A C atom (bonded to 2 H, N and C) of intact adsorbed HNEtMe on (-111)-oriented monoclinic HfO2 after surface hydroxylation (2.3 × 10¹⁴ terminal and 2.3 × 10¹⁴ bridging OH groups/cm²) (θ = 0.76 nm⁻²) was studied in r²SCAN ΔSCF on r²SCAN+rVV10 geometries (remark: not checked against measurements), where its core-level C 1s binding-energy shift (relative to C bonded to 2 H, N and C in gaseous HNEtMe) equals -0.45 eV, its initial-state part of the C 1s shift (relative to C bonded to 2 H, N and C in gaseous HNEtMe) equals 0.84 eV and its final-state (screening) part of the C 1s shift (relative to C bonded to 2 H, N and C in gaseous HNEtMe) equals -1.29 eV.
Within r²SCAN on HSE06 geometries, an Au dopant on a Si site in zinc blende silicon carbide (3C polytype, charge +2, spin 1/2, about C3v symmetry, nucleus: C with 4 Si at 1.88 to 1.89 Å, 6.38 Å from the atom with the most spin, mean of 3 alike) (remark: in a test radical the isotropic part was over 25% off the all-electron value) is found to have a carbon-13 contact hyperfine coupling of 9.13 MHz and a ¹³C anisotropic hyperfine parameter b (A∥ = a + 2b) of 2.07 MHz.